Simulation summary

| Compound | System | Theory | Remark | ¹⁷O quadrupolar coupling constant C_Q [MHz] |
|---|---|---|---|---|
| melt-quenched amorphous InGaZnO4 (quench rate 3 K/ps) | O atom (bonded to 1 Ga and 2 Zn at 1.82 to 1.96 Å), pristine, quenched model 7 | r2SCAN with semicore states | such values missed their lab check; a learned potential made the glass | 5.23 |